{"compound": "PtRhF6", "space_group": "P-1", "method": "r²SCAN", "shortest Rh–F bond length [angstrom]": 1.96, "shortest Pt–F bond length [angstrom]": 1.99}